We ran GAM on MoIrCo5Al (Amm2) ((100)-plane biaxial strain: -1%) (remark: doubtful: the average over energy may be far from the value at the Fermi level itself, and can even change the other way) and found that its density of states within about 0.2 eV of the Fermi energy is 1.368 states/eV per atom. We ran DFT-r2SCAN on Cd6LaSc (P4/mmm) (-1.6% biaxial strain in the (001) plane) and found that its density of states within about 0.2 eV of the Fermi energy is 0.339 states/eV per atom, its elastic strain energy is 1.904 meV atom⁻¹ and its half-trace of the in-plane stress tensor (compression negative) is -1.060 GPa. When VCo5Al2 (R-3m) is calculated with BEEF-vdW (remark: doubtful: the run may have ended in a false, metastable or unconverged electronic or spin state), the density of states within about 0.2 eV of the Fermi energy is 1.525 states/eV per atom, the electron spin polarization in an energy window around EF is 27.28 % and the highest spin moment of any atom is 0.990 Bohr magnetons. When PtIn3 (I4/mmm) is calculated with BLYP, the density of states within about 0.2 eV of the Fermi energy is 0.468 states/eV per atom and the average band velocity magnitude at EF is 8.022 10⁵ m/s. When AlMo8 (I4/mmm) is calculated with DFT-HSE06, the density of states within about 0.2 eV of the Fermi energy is 0.442 states/eV per atom. We ran DFT (LDA) on CuAuSn (I4/mmm) ((001)-plane biaxial strain: +3%) and found that its density of states within about 0.2 eV of the Fermi energy is 0.315 states/eV per atom and its half-trace of the in-plane stress tensor (compression negative) is 3.029 GPa. When Hg2RhAl3 (R-3m) (at a pressure of 10 GPa) is calculated with BLYP, the density of states within about 0.2 eV of the Fermi energy is 0.276 states/eV per atom. When In2Al2PAs3 (Cmmm) (at a pressure of 8 GPa) is calculated with LAK, the density of states within about 0.2 eV of the Fermi energy is 0.406 states/eV per atom. When Hf3Ta2C3N2 (I4/mmm) is calculated with N12, the density of states within about 0.2 eV of the Fermi energy is 0.300 states/eV per atom. We ran DFT-PBEsol on Sr2IrPtGa4 (Amm2) ((001)-plane biaxial strain: -0.75%) and found that its density of states within about 0.2 eV of the Fermi energy is 0.460 states/eV per atom, its elastic strain energy is 1.261 meV atom⁻¹ and its half-trace of the in-plane stress tensor (compression negative) is -1.166 GPa. When IrCu4Ag (P3m1) is calculated with HISS (remark: doubtful: the average over energy may be far from the value at the Fermi level itself, and can even change the other way), the density of states within about 0.2 eV of the Fermi energy is 0.366 states/eV per atom. We ran DFT-r2SCAN on PtPd4Zn5 (P4/mmm) and found that its density of states within about 0.2 eV of the Fermi energy is 0.308 states/eV per atom. When Lu3PdNi2 (P4/mmm) ((100)-plane biaxial strain: -2%) is calculated with DFT-r2SCAN, the density of states within about 0.2 eV of the Fermi energy is 0.562 states/eV per atom, the elastic strain energy is 7.942 meV atom⁻¹ and the half-trace of the in-plane stress tensor (compression negative) is -3.635 GPa. We ran DFT (LDA) on Mn2Hg3Se2Te3 (C2/m) and found that its density of states within about 0.2 eV of the Fermi energy is 0.363 states/eV per atom, its electron spin polarization in an energy window around EF is 20.76 % and its highest spin moment of any atom is 3.344 Bohr magnetons. We ran mBEEF on Cr3Ge (Pm-3n) and found that its density of states within about 0.2 eV of the Fermi energy is 0.701 states/eV per atom. When Ag7Pb3 (C2/m) is calculated with rMS-RPBEl, the density of states within about 0.2 eV of the Fermi energy is 0.314 states/eV per atom. When Hf5Mo4 (P-3m1) is calculated with DFT-PBEsol, the density of states within about 0.2 eV of the Fermi energy is 1.156 states/eV per atom, the Voigt–Reuss–Hill shear modulus is 53.43 GPa, the VRH-averaged elastic modulus E is 143.7 GPa, the C11 is 225.0 GPa, the C12 is 114.9 GPa and the C13 is 117.1 GPa. We ran DFT-HSE06 on Mg4CeNdSi4 (I4/mmm) and found that its density of states within about 0.2 eV of the Fermi energy is 0.254 states/eV per atom, its electron spin polarization in an energy window around EF is 3.62 % and its highest spin moment of any atom is 3.053 Bohr magnetons. We ran MS-PBEl on HfSc2Cu (P4/mmm) and found that its density of states within about 0.2 eV of the Fermi energy is 1.059 states/eV per atom. We ran DFT-PBEsol on Ti3SiB (Cmcm) (at 4 GPa) and found that its density of states within about 0.2 eV of the Fermi energy is 0.655 states/eV per atom. We ran DFT-HSE06 on HfRu4Zn2Ge (P4/mmm) and found that its density of states within about 0.2 eV of the Fermi energy is 0.653 states/eV per atom, its Voigt–Reuss–Hill shear modulus is 105.1 GPa, its VRH-averaged elastic modulus E is 271.4 GPa, its C11 is 361.5 GPa, its C12 is 126.4 GPa and its C13 is 158.2 GPa. When Pt3S3TeSe2 (Cm) ((001)-plane biaxial strain: +0.8%) is calculated with DFT-r2SCAN, the density of states within about 0.2 eV of the Fermi energy is 0.129 states/eV per atom. When Fe7Ni3 (C2/m) (under uniaxial strain of +1% in the [001] direction) is calculated with DFT-HSE06, the density of states within about 0.2 eV of the Fermi energy is 0.336 states/eV per atom, the electron spin polarization in an energy window around EF is -37.68 % and the highest spin moment of any atom is 3.195 Bohr magnetons. We ran OFR2 on LuPt5As (P4/mmm) and found that its density of states within about 0.2 eV of the Fermi energy is 0.258 states/eV per atom.